I3 O1 W1 in P4₂/mnm, neutral oxygen interstitial, simulation box of 40 atoms; LDA; density of states within about 0.4 eV of the Fermi level 0.599 states/eV per atom
Cu1 Si1 Y1 in P6₃/mmc, substitutional aluminum impurity at the silicon site, 1-in-8 replacement; optPBE-vdW; density of states within about 0.4 eV of the Fermi level 0.473 states/eV per atom
Hf3 N4 V1 in Pm3̄m; LDA (remark: not the ground state; doubtful: it includes the strain energy of another functional's geometry); formation energy -1.9 eV/atom
Cl2 Cs2 F4 Rh1(100) in I4/mmm, 10.4 Å thick; PBEsol; magnetic moment 0.1 μB/atom
Ti2MnIr2CuGa2 in P-4m2, neutral Ti-on-Cu antisite, 32-atom cell; r2SCAN; density of states within about 0.4 eV of the Fermi level 0.491 states/eV per atom; spin polarisation near the Fermi level 8.24 %; net spin moment of the cell 16.45 μB; largest spin moment on one atom 3.618 μB
tetragonal scheelite bismuth vanadate in I4₁/a, substitutional niobium impurity at the bismuth site, 1-in-4 replacement; HSE06 (remark: doubtful); calculated widest gap near the Fermi level 1.383 eV
Ag2 Ge1 Mg1 S4 in I4̄; HSE06; calculated band gap 2.5 eV
Rh3 Ti5 in Im3̄m, substitutional copper impurity at the rhodium site, 1-in-12 replacement; rMS-RPBEl (remark: doubtful: it includes the strain energy of another functional's geometry); substitution energy 1.6 eV
Ag9 In2 Sr3 in C2/m, substitutional barium impurity at the strontium site (18-fold site), 1-in-6 replacement; r2SCAN; lattice constant a 15.09 Å; lattice constant b 9.649 Å; lattice constant c 4.789 Å; mean distance from the doped site to its 18 nearest neighbours 3.712 Å; change in volume per atom 0.832 %
Ge1 Mg1 O8 P2 in C2/m, neutral interstitial hydrogen atom, 48-atom cell, chemical potentials of the pure elements; vdW-DF-cx (remark: doubtful: it includes the strain energy of another functional's geometry); formation energy 1.6 eV
Bi1 Sb3 Y4 Zr4 in Amm2; PBEsol; formation energy -0.8 eV/atom
Cd4 S4 Te1 Zn1 in Imm2; PBEsol; formation energy -0.6 eV/atom
Mg1 O6 Pt3 in Cmmm, substitutional beryllium impurity at the magnesium site, 1-in-4 replacement; PBEsol; substitution energy 2.2 eV
ordered W₀.₂₅Mo₀.₇₅Ru(112̄0) in P6̄m2, 4.1 Å thick; AM05; density of states within about 0.2 eV of the Fermi level 1.260 states/eV per atom
K1 Li1 Te2 Zn1(100) in I4̄m2, 13.0 Å thick; r2SCAN; surface energy 0.4 J/m2
Ag1 Al3 Cu1 in P3̄m1; optPBE-vdW; density of states within about 0.2 eV of the Fermi level 0.282 states/eV per atom